First-principles data

We ran r2SCAN on a neutral Y vacancy in YFeB (space group P4/nmm) (24-atom cell) and found that its density of states within about 0.4 eV of the Fermi level is 0.722 states/eV per atom, its spin polarisation near the Fermi level is -31.58 %, its net spin moment of the cell is 8.118 μB and its largest spin moment on one atom is 1.333 μB.
When neutral interstitial strontium (Srᵢ) in SrNiTeO₆ (space group P312) (27-atom cell) is calculated with HSE06 (remark: doubtful), the calculated widest gap near the Fermi level is 1.362 eV.